Simulation summary

formula & symmetry & system & theory & remark & surface energy σ [J/m^2] & expt. \\
\hline
ZrLiSiP & P4/nmm & (100)-oriented surface, d$_{slab}$ = 3.5 Å & GGA-PBE & doubtful: it includes the strain energy of another functional's geometry & 1.5 & - \\
moganite (SiO2) & C2/c & (001) surface, 10.3 Å film & r2SCAN meta-GGA & - & 2.4 & SiO2 (amorphous): mean surface energy 0.259 J/m² (296 K, surface in air, HF solution calorimetry) \\
Fe & Fm-3m & (110) surface, 6.0 Å film & revPBE & doubtful: it includes the strain energy of another functional's geometry & 3.0 & Fe (bcc, Im-3m): mean surface energy 2.1 J/m² \\
InBP$_{2}$ & R3m & (11-20)-oriented surface, d$_{slab}$ = 7.3 Å & r2SCAN meta-GGA & - & 0.2 & - \\
Si$_{5}$C$_{3}$ & Cm & (010)-oriented surface, d$_{slab}$ = 6.4 Å & vdW-DF-C09 & doubtful: it includes the strain energy of another functional's geometry & 1.6 & - \\
Al$_{3}$CuTi & P3m1 & (11-20)-oriented surface, d$_{slab}$ = 6.2 Å & GGA-PBE & doubtful: it includes the strain energy of another functional's geometry & 1.3 & - \\
ordered Hf$_{0.5}$Zr$_{0.5}$C & P4/mmm & (110)-oriented surface, d$_{slab}$ = 9.3 Å & PW91 & doubtful: it includes the strain energy of another functional's geometry & 1.7 & - \\
wurtzite cadmium telluride & - & (10-10)-oriented surface, d$_{slab}$ = 15.9 Å & GGA-PBEsol & - & 0.2 & - \\
MoRuGe2 & P21 & (100) surface, 4.9 Å film & GGA-PBEsol & - & 1.9 & - \\
Al$_{2}$ZnNi & P2$_{1}$/m & (100)-oriented surface, d$_{slab}$ = 6.2 Å & GGA-PBE & - & 1.1 & - \\
VTiO$_{4}$ & Cmmm & (010)-oriented surface, d$_{slab}$ = 6.6 Å & SevenNet-0 (machine-learned potential) & - & 0.3 & - \\
ordered MgS$_{0.5}$Se$_{0.5}$ & P3m1 & (11-20)-oriented surface, d$_{slab}$ = 12.5 Å & PW91 & doubtful: it includes the strain energy of another functional's geometry & 0.5 & - \\